[r2SCAN] Hg2 P4 Si1 Sn1 [No. 82], native mercury interstitial (Hg_{i}) (remark: with the framework broken): Hg binding energy (one added atom) = -2.66 eV